## amorphous Ga-Zn oxide (Ga:Zn = 1:5), Ga atom (with a share of the trapped electrons; neighbours O at 1.83, 1.85 and 1.99 Å; nearest metal Ga at 2.42 Å; 1.27 Å from the defect) at an O vacancy (charge 0; the missing O was bonded to 2 Ga and 1 Zn; nearest metals Ga at 1.3 Å, Ga at 1.5 Å, Zn at 2.6 Å, Zn at 3.1 Å and Zn at 3.1 Å)
HSE06 ΔSCF on r2SCAN geometries results
remark: not checked against measurements; a learned potential made the glass
Ga 2p chemical shift in binding energy, referenced to the average of all Ga sites in the defect-free film: -0.58 eV

## amorphous 3:1:1 indium-gallium-zinc oxide, Ga atom (with a share of the trapped electrons; neighbours O at 1.83, 1.86 and 1.86 Å; nearest metal In at 2.76 Å; 1.73 Å from the defect) at an O vacancy (charge 0; the missing O was bonded to 2 In and 1 Ga; nearest metals In at 1.6 Å, Ga at 1.7 Å, In at 2.2 Å, In at 3.1 Å and Zn at 3.5 Å)
LAK ΔSCF on r2SCAN geometries results
remark: not checked against measurements; a learned potential made the glass
Ga 2p chemical shift in binding energy, referenced to the average of all Ga sites in the defect-free film: -0.41 eV

## amorphous 1:3:6 indium-gallium-zinc oxide, Ga atom (with a share of the trapped electrons; neighbours O at 1.91, 1.93 and 1.96 Å; nearest metal Zn at 2.55 Å; 1.65 Å from the defect) at an O vacancy with one H 2.5 Å away (charge -1; as H on metal; the missing O was bonded to 1 Ga and 2 Zn; the metals nearest to the vacant site are Zn at 1.3 Å, Ga at 1.7 Å, Ga at 2.8 Å, Zn at 2.9 Å and Zn at 3.4 Å)
LAK ΔSCF on r2SCAN geometries results
remark: not checked against measurements; a learned potential made the glass; metals trap two of the electrons, and in HSE06 such forms are almost never as stable as charge +1; without the cell's charged background, about 0.2 eV higher per unit of positive charge
Ga 2p chemical shift in binding energy, referenced to the average of all Ga sites in the defect-free film: -0.48 eV

## amorphous 2:3:1 indium-gallium-zinc oxide, Ga atom (neighbours O at 1.82, 1.83 and 1.83 Å; H at 1.64 Å; nearest metal Ga at 3.14 Å; 1.64 Å from the defect) at an O vacancy holding two H (charge +2; as one H on metal and a hydroxyl; the missing O was bonded to 1 In and 2 Ga; nearest metals Ga at 1.9 Å, In at 2.1 Å, Ga at 2.5 Å, In at 3.1 Å and Ga at 3.5 Å)
LAK ΔSCF on r2SCAN geometries results
remark: not checked against measurements; a learned potential made the glass; without the cell's charged background, about 0.2 eV higher per unit of positive charge
Ga 2p chemical shift in binding energy, referenced to the average of all Ga sites in the defect-free film: 0.01 eV

## amorphous In-Ga-Zn oxide (In:Ga:Zn = 1:4:1), Ga atom (neighbours O at 1.77, 1.80 and 1.82 Å; nearest metal Zn at 3.12 Å; 2.39 Å from the defect) at an O vacancy (charge +2; the missing O was bonded to 1 In, 1 Ga and 1 Zn; nearest metals Ga at 2.4 Å, Zn at 2.6 Å, In at 2.6 Å, Ga at 2.8 Å and Ga at 2.9 Å)
r2SCAN ΔSCF results
remark: not checked against measurements; a learned potential made the glass; without the cell's charged background, about 0.2 eV higher per unit of positive charge
Ga 2p chemical shift in binding energy, referenced to the average of all Ga sites in the defect-free film: 1.36 eV

## SiO$_{2}$ on polar Al$_{0.25}$Ga$_{0.75}$N surfaces, Ga atom (bonded to 3 N at 2.01 to 2.03 Å; 0.0 Å from the defect's centre; 0.5 Å into the Al0.25Ga0.75N from the interface at the metal face (0001) of Al0.25Ga0.75N) at a Ga dangling bond (backed by three N) (charge 0; spin moment 1 μB; 0.5 Å into the Al0.25Ga0.75N from the interface at the metal face (0001) of Al0.25Ga0.75N) in a stack
r2SCAN ΔSCF on HSE06 geometries results
remark: atoms' shifts narrowly missed their lab check; one small model of the interface; the mean of any spin-split line
ΔBE (Ga 2p, same atom, with defect minus without): 0.06 eV

## amorphous Ga2O3, Ga atom (with a share of the trapped electrons; neighbours O at 1.89, 2.02, 2.10 and 2.10 Å; nearest metal Ga at 2.54 Å; 1.51 Å from the defect) at an O vacancy holding one H (charge -1; as H on metal; the missing O was bonded to 3 Ga; nearest metals Ga at 1.4 Å, Ga at 1.5 Å, Ga at 2.6 Å, Ga at 2.8 Å and Ga at 3.4 Å)
LAK ΔSCF on r2SCAN geometries results
remark: not checked against measurements; a learned potential made the glass; the structure isn't a minimum in HSE06; metals trap two of the electrons; without the cell's charged background, about 0.2 eV higher per unit of positive charge
Ga 2p chemical shift in binding energy, referenced to the average of all Ga sites in the defect-free film: -0.50 eV

## Si$_{3}$N$_{4}$ on polar GaN surfaces, Ga atom (bonded to 1 H at 1.76 Å and 4 N at 2.00 to 2.01 Å; bonded to the added H; 4.0 Å into the GaN from the interface at the N face (000-1) of GaN) at interstitial H (charge -1; 4.6 Å into the GaN from the interface at the N face (000-1) of GaN) in a stack
PBEsol ΔSCF on HSE06 geometries results
remark: atoms' shifts narrowly missed their lab check; one small model of the interface
E$_{B}$(Ga 2p) − ⟨E$_{B}$⟩(Ga 2p inside defect-free GaN): -0.67 eV
Ga 2p core-level shift in the initial-state approximation, relative to the average for atoms inside the GaN in the absence of the defect: -0.66 eV
contribution of final-state effects to the gallium 2p XPS peak shift from the mean position inside the GaN without the defect: -0.01 eV

## a-InGaO (In:Ga = 1:5), Ga atom (neighbours O at 1.81, 1.82, 1.82 and 1.90 Å; nearest metal Ga at 2.67 Å; 2.28 Å from the defect) at interstitial H (charge +1; as a hydroxyl; nearest metals Ga at 2.3 Å, In at 2.6 Å, Ga at 2.7 Å, In at 2.9 Å and In at 2.9 Å)
r2SCAN ΔSCF results
remark: not checked against measurements; a learned potential made the glass; without the cell's charged background, about 0.2 eV higher per unit of positive charge
Ga 2p chemical shift in binding energy, referenced to the average of all Ga sites in the defect-free film: 0.37 eV

## a-InGaO (In:Ga = 2:1), Ga atom (neighbours O at 1.82, 1.84 and 1.90 Å; H at 1.57 Å; nearest metal In at 3.04 Å; 1.57 Å from the defect) at an O vacancy holding one H (charge +1; as H on metal; the missing O was bonded to 2 In and 2 Ga; nearest metals In at 1.9 Å, Ga at 2.0 Å, In at 2.1 Å, Ga at 2.9 Å and Ga at 3.6 Å)
HSE06 ΔSCF on r2SCAN geometries results
remark: not checked against measurements; a learned potential made the glass; includes a lasting rearrangement of the glass; without the cell's charged background, about 0.2 eV higher per unit of positive charge
Ga 2p chemical shift in binding energy, referenced to the average of all Ga sites in the defect-free film: -0.11 eV

## Al$_{0.25}$Ga$_{0.75}$N grown pseudomorphically on GaN(0001), Ga atom (bonded to 3 N at 1.95 to 2.00 Å; 1.9 Å from the defect's centre; 3.5 Å into the GaN from the interface at the Ga face (0001) of GaN) at an N vacancy (charge 0; spin moment 1 μB; 4.2 Å into the GaN from the interface at the Ga face (0001) of GaN) in a stack
r2SCAN ΔSCF on HSE06 geometries results
remark: atoms' shifts narrowly missed their lab check; one small model of the interface; the alloy is an ordered stand-in; the mean of any spin-split line
E$_{B}$(Ga 2p) − ⟨E$_{B}$⟩(Ga 2p inside defect-free GaN): -0.22 eV

## a-GaZnO (Ga:Zn = 5:1), Ga atom (neighbours O at 1.85, 1.87 and 1.92 Å; H at 1.60 Å; nearest metal Ga at 2.80 Å; 1.6 Å from the defect) at an O vacancy holding one H (charge -1; as H on metal; the missing O was bonded to 3 Ga; nearest metals Ga at 1.5 Å, Ga at 1.5 Å, Ga at 1.8 Å, Ga at 3.3 Å and Ga at 3.5 Å)
HSE06 ΔSCF on r2SCAN geometries results
remark: not checked against measurements; a learned potential made the glass; metals trap two of the electrons; without the cell's charged background, about 0.2 eV higher per unit of positive charge
Ga 2p chemical shift in binding energy, referenced to the average of all Ga sites in the defect-free film: -0.31 eV